Ag2TaNbO6 (R3) by PBE (remark: without LO-TO splitting) → highest-frequency Γ mode without LO–TO splitting 865 cm⁻¹
SnSSe (Cm), -2% uniaxial strain along [010] by PBE+D3(BJ) → conduction-band effective mass 0.34 m₀